Task: estimate the PBEsol on rescaled r2SCAN geometries result for a free-standing [111] nanowire (d = 0.47 nm) of Mo (Im-3m) (3 atoms per period) (remark: not checked against measurements; the relaxation wasn't fully converged).
Answer: energy per atom relative to the bulk crystal at 0 K 2.782 eV per atom and energy relative to bulk, normalised to the nominal surface area (T = 0 K) 3.38 J/m²

Task: estimate the ωB97X-D3(BJ) result for the product complex for the gas-phase abstraction reaction TiBr4 + CH3 → TiBr3 + CH3Br (spin multiplicity 2).
Answer: relative entropy at 298 K and 1 bar (vs. separated reactants) -110.3 J/(mol K), total Hirshfeld charge of the reactant 1 fragment -0.16 e and total spin population on the atoms of the first reactant 0.99

Task: estimate the CCSD(T)//ωB97X-D3(BJ) result for the reaction CoI(g) → Co(g) + I(g) (remark: not checked against measurements; includes a large, rough spin-orbit shift).
Answer: bond dissociation energy at 0 K 2.85 eV

Q: What does a collision-limit estimate on CCSD(T)//PBE0-D3(BJ) give for the gas-phase reaction Ir(CO)3 → Ir(CO)2 + CO (remark: not checked against measurements; spin-orbit coupling is treated only roughly)?
A: The log10 k∞ (s⁻¹), upper bound, 200 °C is 2.7, the log10 k∞ (s⁻¹), upper bound, 300 °C is 5.1 and the log10 k∞ (s⁻¹), upper bound, 400 °C is 6.8.

Q: What does ωB97M-V/SMD//B3LYP-D4 give for the first intermediate in the aqueous cleavage of the Si-O bond of Si(OH)2F-OSiH3 (a cluster model of SiO2) by acid hydrolysis with H3O⁺ (2 further explicit waters, etchant at 1 mol/L, associative path; at this point: adduct)?
A: The Wiberg bond order between the central Si and the leaving O is 0.41, the net atomic charge of the silicon centre from intrinsic atomic orbitals is 1.96 e and the charge of the departing O atom in the intrinsic atomic orbital basis is -0.85 e.

Q: What does r2SCAN+rVV10 give for the reaction HfCp2Cl2 → Hf(C5H5)2Cl* + Cl* (HfCp2Cl2 = dichlorobis(cyclopentadienyl)hafnium) on clean (111) surface of copper (0.88 nm² supercell) (remark: not checked against measurements)?
A: The reaction energy before product desorption, relative to the separated reactants is -0.88 eV.

Task: estimate the PBEsol + Landauer transport result for the Σ83 (119)[1-10] symmetric tilt grain boundary in fluorite CoSi2 (remark: the same calculation in r2SCAN missed its lab check on pure metals' clean boundaries; a lower structure may exist).
Answer: specific resistance 1.25 fΩ m², 1 − T̄ (T̄ = mean electron transmission probability) 50.1 % and Landauer G/A 0.4006 ×10¹⁵ S/m²

Task: estimate the DFT (PBEsol) result for wurtzite Al0.75Sc0.25N containing 8.33 at.% gallium relative to total cations (biaxially strained (+2%) (0001) film, single Al32Sc12Ga4N48 SQS, coherent polarization reversal through the layered hexagonal phase).
Answer: c-axis spontaneous polarization, half the polarization change on switching 103.8 μC/cm²